First-principles data

Compound; Space group; Theory; Mean density of states in a window of roughly ±0.4 eV centred on E_F [states/eV per atom]
1T-TiSe2; P-3m1; LDA; 0.343